Simulation summary

[optB88-vdW//r2SCAN+rVV10] amorphous Si3N4 with 4.3 NH2 and 4.3 NH per nm², reaction MoOF4 → MoOF3* + F* at a full inhibitor layer of acetic acid (bound by AcOH + NH2* → C2H3O2* + NH3; 4.3 per nm²), less one molecule per cell,, 1.16 nm² cell (remark: not checked against measurements; from a constrained structure, not a true saddle; its edge-sharing tetrahedra may be unusually reactive; one patch of a glass that a learned potential made; the slab has a lower form; the true top may be higher): ETS − E(separated reactants) = -0.27 eV, barrier height measured from the adsorbed state = 0.97 eV, TS energy on the inhibited surface relative to that on the uninhibited surface, each at its best site = 0.16 eV
[optB88-vdW//r2SCAN+rVV10] clean (110) facet of W, reaction Ru(tmm)(CO)3 → Ru(tmm)(CO)2* + CO* (Ru(tmm)(CO)3 = tricarbonyl(trimethylenemethane)ruthenium) at a full inhibitor layer of butanal (bound by butanal → C4H7O* + ½ H2; 4.0 per nm²), less one molecule per cell,, simulation cell cross-section 1.48 nm² (remark: not checked against measurements; the inhibitors move aside, over an unknown barrier; the top may be a constrained point on the way into the layer): ETS − E(separated reactants) = 0.55 eV, TS energy on the inhibited surface relative to that on the uninhibited surface, each at its best site = 5.10 eV
[HSE06-D3(BJ)//r2SCAN+rVV10] amorphous Al2O3 with 7.2 OH per nm², reaction O-H* + MoO2Cl2 → O-MoO2Cl* + HCl at a full inhibitor layer of (dimethylamino)trimethylsilane (bound by SiMe3(NMe2) + H* → SiC3H9* + C2H7N; 2.7 per nm²), less one molecule per cell,, 1.11 nm² cell (remark: not checked against measurements; one patch of a glass that a learned potential made; the slab has a lower form): ETS − E(separated reactants) = -0.86 eV, barrier height measured from the adsorbed state = 0.73 eV, reaction energy to the adsorbed products, relative to the separated reactants = -1.25 eV, reaction energy between isolated reactants and isolated products = -0.95 eV
[rev-vdW-DF2//r2SCAN+rVV10] clean (0001) facet of Ru, reaction [CH3O3S]* + HfCp(NMe2)3 → NMe2* + [CH3O3S]Hf(C5H5)(NMe2)2* (HfCp(NMe2)3 = (cyclopentadienyl)tris(dimethylamido)hafnium) at a full inhibitor layer of methanesulfonic acid (bound by MeSO3H → CH3SO3* + ½ H2; 5.7 per nm²), simulation cell cross-section 1.57 nm² (remark: not checked against measurements; from a constrained structure, not a true saddle; its electronic state is in doubt): ETS − E(separated reactants) = 6.07 eV, barrier height measured from the adsorbed state = 6.71 eV
[rev-vdW-DF2//r2SCAN+rVV10] amorphous SiO2 with 4.1 OH per nm², reaction [C2H3O2]* + Ru(acac)3 → acac* + [C2H3O2]Ru(acac)2 (Ru(acac)3 = tris(acetylacetonato)ruthenium) at a full inhibitor layer of acetic acid (bound by AcOH + OH* → C2H3O2* + H2O; 3.4 per nm²), less one molecule per cell,, 1.45 nm² cell (remark: not checked against measurements; one patch of a glass that a learned potential made; the slab has a lower form): ETS − E(separated reactants) = 1.20 eV, reaction energy to the adsorbed products, relative to the separated reactants = 0.63 eV, reaction energy between isolated reactants and isolated products = 1.10 eV
[rev-vdW-DF2//r2SCAN+rVV10] a-HfO₂ surface, OH coverage 6.7 nm⁻², reaction O-H* + AlCl3 → O-AlCl2* + HCl (first ligand exchange), periodic surface cell, 1.19 nm² (remark: r2SCAN+rVV10 missed its lab check on barriers; a higher saddle may lie on the way; one patch of a glass that a learned potential made): saddle-point energy relative to the separated reactants = -1.61 eV, reverse activation energy from an intermediate = 0.52 eV
[rev-vdW-DF2//r2SCAN+rVV10] clean TiN(100), reaction [C5HF6O2]* + Ru(tmm)(CO)3 → [C5HF6O2]Ru(tmm)(CO)2* + CO (Ru(tmm)(CO)3 = tricarbonyl(trimethylenemethane)ruthenium) at a full inhibitor layer of hexafluoroacetylacetone (enol) (bound by Hhfac → C5HO2F6* + ½ H2; 2.8 per nm²), simulation cell cross-section 1.78 nm² (remark: not checked against measurements; from a constrained structure, not a true saddle): ETS − E(separated reactants) = 5.80 eV
[rev-vdW-DF2//r2SCAN+rVV10] clean (110) facet of Mo, reaction [C4H7O]* + Mo(CO)6 → [C4H7O]Mo(CO)5* + CO at a full inhibitor layer of butanal (bound by butanal → C4H7O* + ½ H2; 5.9 per nm²), less one molecule per cell,, simulation cell cross-section 1.54 nm² (remark: not checked against measurements; a higher saddle may lie on the way; an unconfirmed saddle): ETS − E(separated reactants) = 2.41 eV, barrier height measured from the adsorbed state = 2.73 eV